Simulation summary

DFT (r2SCAN) run on CuBS2 (space group P21, #4) finished: Vzz at the Cu nucleus = 3.80 ×10²¹ V/m², quadrupole asymmetry parameter for copper = 0.84, absolute value of eQV_zz/h at the copper nucleus = 20.2 MHz, max. NQR freq. (Cu) = 11.2 MHz, Vzz at the B nucleus = 1.93 ×10²¹ V/m², quadrupole asymmetry parameter for boron = 0.36
DFT (r2SCAN) run on Ba2AgO2F2 (space group I4/mmm, #139) finished: Vzz at the O nucleus = 16.7 ×10²¹ V/m², quadrupole asymmetry parameter for oxygen = 0.16, absolute value of eQV_zz/h at the oxygen nucleus = 10.3 MHz, max. NQR freq. (O) = 3.09 MHz, Vzz at the F nucleus = 0.70 ×10²¹ V/m², quadrupole asymmetry parameter for fluorine = 0.00
DFT (r2SCAN) run on cesium thallium titanium oxide CsTlTiO3 (space group Cmcm, #63) finished: Vzz at the Cs nucleus = -4.12 ×10²¹ V/m², quadrupole asymmetry parameter for cesium = 0.39, absolute value of eQV_zz/h at the cesium nucleus = 0.342 MHz, max. NQR freq. (Cs) = 0.072 MHz, Vzz at the Tl nucleus = -10.2 ×10²¹ V/m², quadrupole asymmetry parameter for thallium = 0.82
r²SCAN+rVV10 run on barium niobium oxide Ba3Nb2O7 (space group Cmmm, #65) finished: Vzz at the Nb nucleus = -3.23 ×10²¹ V/m², quadrupole asymmetry parameter for niobium = 0.82, absolute value of eQV_zz/h at the niobium nucleus = 25.0 MHz, max. NQR freq. (Nb) = 3.93 MHz
DFT (r2SCAN) run on intermetallic CaRh2Al (space group P4/mmm, #123) finished: Vzz at the Ca nucleus = -2.14 ×10²¹ V/m², quadrupole asymmetry parameter for calcium = 0.00, absolute value of eQV_zz/h at the calcium nucleus = 2.11 MHz, max. NQR freq. (Ca) = 0.452 MHz, Vzz at the Rh nucleus = 3.38 ×10²¹ V/m², quadrupole asymmetry parameter for rhodium = 0.00
DFT (r2SCAN) run on Cu2AgAu9 (space group P4/mmm) finished: Vzz at the Cu nucleus = -0.02 ×10²¹ V/m², Vzz at the Ag nucleus = 0.40 ×10²¹ V/m², quadrupole asymmetry parameter for silver = 0.00
DFT (r2SCAN) run on LaCeS2F2 (space group P4mm) finished: Vzz at the La nucleus = 1.57 ×10²¹ V/m², quadrupole asymmetry parameter for lanthanum = 0.40, absolute value of eQV_zz/h at the lanthanum nucleus = 7.82 MHz, max. NQR freq. (La) = 1.65 MHz, Vzz at the F nucleus = 1.09 ×10²¹ V/m², quadrupole asymmetry parameter for fluorine = 0.37
r²SCAN+rVV10 run on CsLiAc2Se4 (space group Cmcm) finished: Vzz at the Cs nucleus = -2.86 ×10²¹ V/m², quadrupole asymmetry parameter for cesium = 0.20, absolute value of eQV_zz/h at the cesium nucleus = 0.237 MHz, max. NQR freq. (Cs) = 0.051 MHz, Vzz at the Li nucleus = -0.054 ×10²¹ V/m², quadrupole asymmetry parameter for lithium = 0.27
DFT (r2SCAN) run on intermetallic Hf4WZn3 (space group P4/mmm, #123) finished: Vzz at the W nucleus = 26.9 ×10²¹ V/m², quadrupole asymmetry parameter for tungsten = 0.00
r²SCAN+U run on eldfellite (sodium ferric sulfate) finished: Vzz at the S nucleus = -3.12 ×10²¹ V/m², quadrupole asymmetry parameter for sulfur = 0.23, absolute value of eQV_zz/h at the sulfur nucleus = 5.24 MHz, max. NQR freq. (S) = 2.64 MHz
DFT (r2SCAN) run on NH4YbP2O7 (space group P21/c, #14) finished: Vzz at the N nucleus = 0.86 ×10²¹ V/m², quadrupole asymmetry parameter for nitrogen = 0.82, absolute value of eQV_zz/h at the nitrogen nucleus = 0.427 MHz, max. NQR freq. (N) = 0.407 MHz
DFT (r2SCAN) run on strontium rhodium copper germanide Sr2Rh2CuGe3 (space group Amm2, #38) finished: Vzz at the Cu nucleus = 7.14 ×10²¹ V/m², quadrupole asymmetry parameter for copper = 0.75, absolute value of eQV_zz/h at the copper nucleus = 38.0 MHz, max. NQR freq. (Cu) = 20.7 MHz
DFT (r2SCAN) run on CsPtAtO6 (space group P312) finished: Vzz at the O nucleus = -14.8 ×10²¹ V/m², quadrupole asymmetry parameter for oxygen = 0.61, absolute value of eQV_zz/h at the oxygen nucleus = 9.17 MHz, max. NQR freq. (O) = 2.59 MHz
DFT (r2SCAN) run on Ag4Ga (space group I4/m) finished: Vzz at the Ag nucleus = 1.53 ×10²¹ V/m², quadrupole asymmetry parameter for silver = 0.32, Vzz at the Ga nucleus = 0.77 ×10²¹ V/m², quadrupole asymmetry parameter for gallium = 0.00, absolute value of eQV_zz/h at the gallium nucleus = 3.17 MHz, max. NQR freq. (Ga) = 1.58 MHz
DFT (r2SCAN) run on intermetallic Ti2AgGa3 (space group Imm2, #44) finished: Vzz at the Ti nucleus = -6.36 ×10²¹ V/m², quadrupole asymmetry parameter for titanium = 0.02, absolute value of eQV_zz/h at the titanium nucleus = 38.0 MHz, max. NQR freq. (Ti) = 8.14 MHz, Vzz at the Ag nucleus = 2.19 ×10²¹ V/m², quadrupole asymmetry parameter for silver = 0.11
r²SCAN+rVV10 run on TlSnAsSe3 (space group P21/m) finished: Vzz at the Tl nucleus = -9.94 ×10²¹ V/m², quadrupole asymmetry parameter for thallium = 0.36, Vzz at the Sn nucleus = -8.92 ×10²¹ V/m², quadrupole asymmetry parameter for tin = 0.57, Vzz at the As nucleus = 1.84 ×10²¹ V/m², quadrupole asymmetry parameter for arsenic = 0.75